Simulation summary

crystal; theory; remark; result
bcc chromium (110)/tetragonal silver gallium selenide (101); r2SCAN+rVV10; this method failed a lab check: work of separation; work of separation 2.11 J/m²
rhombohedral PtTe (0001)/tetragonal zinc diphosphide (001); r2SCAN+rVV10; this method failed a lab check: work of separation; work of separation 0.517 J/m²
tetragonal Ba4As2O (001)/rhombohedral sodium yttrium sulfide (0001), fit 2; r2SCAN+rVV10; -; "work of separation 0.902 J/m²; shortest distance across 2.70 Å; interface dipole 2.45 eV"
tetragonal tin monoxide (001)/orthorhombic zinc orthostannate (001) [spinel (100)]; r2SCAN+rVV10; -; "work of separation 0.559 J/m²; shortest distance across 2.63 Å; interface dipole -0.570 eV"
rhombohedral GST124 (0001)/cubic strontium fluoride (111); r2SCAN+rVV10; -; "work of separation 0.259 J/m²; shortest distance across 3.71 Å; interface dipole -0.201 eV"
P4/mbm V3B2(100) on P-62m Pd2Ge(10-11); r2SCAN+rVV10; -; "work of separation 4.15 J/m²; shortest distance across 2.11 Å; contact potential -0.897 eV"
cubic BaMoO3 (100)/cubic platinum diphosphide (100); r2SCAN+rVV10; this method failed a lab check: work of separation; work of separation 1.98 J/m²
orthorhombic platinum digermanide (110)/hcp erbium (10-10); r2SCAN+rVV10; -; "work of separation 3.30 J/m²; shortest distance across 2.71 Å; contact potential 0.883 eV"